[r2SCAN+rVV10] W(110) with an adatom, reaction W(CO)2* → W(CO)2(g) at the added W atom (originally bonded to 4 W), 1.77 nm² cell (remark: not checked against measurements; a state may be metastable): E_des(etch product) = 8.37 eV